cristobalite-like germanium(IV) selenide in I-42d | r²SCAN | Frohlich mass (hole) 0.53 mₑ | Fröhlich effective mass for electrons 0.72 mₑ
monoclinic sodium hexathiohypodiphosphate (Na4P2S6) in C2/m, n-type carriers | HSE06 + spin-orbit coupling | S at carrier concentration 1e+18 cm⁻³ and T = 600 K -559 μV/K | S at carrier concentration 1e+19 cm⁻³ and T = 600 K -363 μV/K | S at carrier concentration 1e+20 cm⁻³ and T = 600 K -186 μV/K | S at carrier concentration 1e+21 cm⁻³ and T = 600 K -67 μV/K